formula  space group  theory  result
Hf2Mn7  C2/m  r²SCAN  formation energy -0.1 eV/atom
Na3In2RhO6  C2/m  HSE06  computed Eg (direct) 3.37 eV; bandgap calculated with spin–orbit coupling (SOC) 3.20 eV
BiInS2  P21/m  r²SCAN+rVV10  energy above the hull (EAH) 158 meV per atom; cohesive energy 3.26 eV/atom; mass per unit volume 5.83 g/cm^3; DFT+SOC formation energy -0.365 eV/atom
CrMnCoGa  F-43m  r²SCAN + spin-orbit coupling  μ₀M_spin 0.25 T
Sc2Zr2Zn  I4/mmm  r²SCAN  N(EF) 1.03 per eV per atom
Ca3Pd2Ge3  Cmcm  r²SCAN  ratio of absorption cross-section to particle volume for a small sphere suspended in water at wavelengths of 400 to 700 nm 21 μm²/μm³; ratio of absorption cross-section to particle volume for a small sphere suspended in water at wavelengths of 700 to 1350 nm 9.4 μm²/μm³
C34H28CoN4O10  P-1  r²SCAN+rVV10  atomic volume 9 Å3/atom
Zr6ZnAl  P4/mmm  r²SCAN  intensity reflection coefficient at 450 nm 53 %; intensity reflection coefficient at 550 nm 56 %; intensity reflection coefficient at 633 nm 59 %; intensity reflection coefficient at 650 nm 59 %
SrPt4Bi  F-43m  r²SCAN  real part of the dielectric function at 633 nm -5.5; imaginary part of the relative permittivity at 633 nm 18
Y3Au4Al4  Immm  r²SCAN  formation energy -0.8 eV/atom
TlSmGeBr6  P312  r²SCAN+rVV10  hole effective mass in the ab plane 1.3 m₀; hole eff. mass (c direction) 2.1 m₀
BaAg8Al4  I4/mmm  r²SCAN  ratio of absorption cross-section to particle volume for a small sphere suspended in water at wavelengths of 400 to 700 nm 19 μm²/μm³; ratio of absorption cross-section to particle volume for a small sphere suspended in water at wavelengths of 700 to 1350 nm 4.2 μm²/μm³
NiAs-type cobalt(II) sulfide  -  r²SCAN  interband contribution to ε2 at 0.5 eV 51; interband contribution to ε2 at 0.75 eV 48; interband contribution to ε2 at 1 eV 35; interband contribution to ε2 at 1.25 eV 24; interband contribution to ε2 at 1.5 eV 14; interband contribution to ε2 at 2 eV 16
Li4TaVO6  C2  r²SCAN+U  CBM effective mass 3.90 m₀
Ta(PO4)2  Pnma  r²SCAN  me* (DOS) 6.8 m₀; electron effective density of states (Nc) at 300 K 4.5e+20 per cm³; CB1–CB2 separation within the CBM spin channel 0.00 eV; energy offset to the CBM of the other spin channel 3.49 eV; hole effective mass mp* 7.1 m₀; mdh* 5.5 m₀
C6H8FeN4O3  P-1  r²SCAN+rVV10  nearest-neighbour bond length d(C–H) 1.07 Å; nearest-neighbour bond length d(C–O) 1.16 Å; nearest-neighbour bond length d(O–N) 1.17 Å; nearest-neighbour bond length d(C–N) 1.36 Å; nearest-neighbour bond length d(Fe–N) 1.64 Å
SrCa2BN3  P4/mmm  r²SCAN  energy offset between the first and second valence bands 0.00 eV
CuBO2  I-42d  r²SCAN  conduction-band effective mass parallel to the ab plane 0.50 m₀; me*[001] 0.63 m₀
La5NbN6  C2/m  r²SCAN  incompressibility 145 GPa
ordered SrSe0.25S0.75  Pm-3m  r²SCAN+rVV10  CBM effective mass 0.42 m₀
ScZr2TaO  P4/mmm  r²SCAN  interband contribution to ε2 at 3 eV 12; interband contribution to ε2 at 5 eV 8.7
Y2Mg3Cu2  C2/m  r²SCAN  N(EF) 0.65 per eV per atom
Ca3Pt2Sn4  C2/m  r²SCAN  ratio of absorption cross-section to particle volume for a small sphere suspended in water at wavelengths of 400 to 700 nm 16 μm²/μm³; ratio of absorption cross-section to particle volume for a small sphere suspended in water at wavelengths of 700 to 1350 nm 6.2 μm²/μm³
NaGaS2  I-42d  r²SCAN  CBM effective mass 0.32 m₀
K2TlInTe4  I-42m  r²SCAN + spin-orbit coupling  valence-band spin splitting 10 meV; conduction-band spin splitting 0.00 meV; spin-splitting parameter α of the conduction band 0.08 eV Å
FePd2F8  C2/m  r²SCAN+U  elastic constant C44 9.4 GPa; elastic constant C55 11.8 GPa; elastic constant C66 23.1 GPa; elastic constant C15 -18.9 GPa; elastic constant C25 -0.5 GPa; elastic constant C35 -11.2 GPa
C6H10N2O2  P-1  r²SCAN+rVV10 shifted to the HSE06 gap  long-wavelength refractive index 1.64; ion-clamped dielectric constant 2.69; real refractive index (589 nm) 1.66; optical birefringence (λ → ∞) 0.136; birefringence at 589 nm 0.149; Abbe coefficient 52
Sc4Pt7Si2  Pbam  r²SCAN  mean Bader effective charge QB of Sc 1.69 e; mean Bader effective charge QB of Pt -1.27 e; mean Bader effective charge QB of Si 1.08 e
CaVF6  P-1  r²SCAN+U  atomic volume 15 Å3/atom
Sr3Ca5Mn7FeO24  Cm  r²SCAN+U  Fe local moment 3.42 Bohr magnetons
Pt2SnSi2  P63/mmc  HSE06  computed band-gap energy 0.0 eV
C22H28N4O6  P-1  r²SCAN+rVV10  nitrogen 2p occupation number per atom 3.7; VBM-referenced center of mass of the occupied N 2p partial DOS -4.37 eV